DFT results

Q: What does r²SCAN give for the (110) surface of BaCu9Ge4 (I4/mcm)?
A: The WF is 3.01 eV.

Task: estimate the a search for hops corrected in HSE06 (with a learned potential, which alone relaxed some or all structures) result for double perovskite Ba₂NiMoO₆.
Answer: activation energy for oxygen migration in all three dimensions by the vacancy mechanism, calculated with HSE06 1.26 eV

Q: What does RPBE give for Ta2GaC MAX phase (P63/mmc) (remark: −0.99 eV on another face)?
A: The DFT-RPBE adsorption energy E_ads of N is -2.39 eV.

Task: estimate the r2SCAN+rVV10 result for the TiS₃(102) surface (P2₁/m, #11).
Answer: surface energy σ 0.31 J m⁻²

Q: What does r2SCAN for the defects, against the other code's G0W0 band edges give for alpha-SrSiO₃?
A: The p-type doping limit above the G0W0 VBM is 2.20 eV and the n-type Fermi-level limit below the G₀W₀ conduction band edge is 0.76 eV.

Task: estimate the r2SCAN+rVV10 result for the LaPdSb₂(201) surface (P4/nmm, #129).
Answer: surface energy σ 1.00 J m⁻²

Task: estimate the RPA, on RPBE's structures result for the Rh₃SnB(001) surface (P4/mbm, #127) (sites: 1).
Answer: H adsorption energy (RPA) -0.32 eV

Task: estimate the r²SCAN result for Sc₃Cu₄Ga₄ (Immm, #71).
Answer: density 6.29 g cm⁻³, ΔE vs. competing phases 38 meV atom⁻¹, atomisation energy per atom 4.01 eV per atom and total DOS at the Fermi energy 0.65 per eV per atom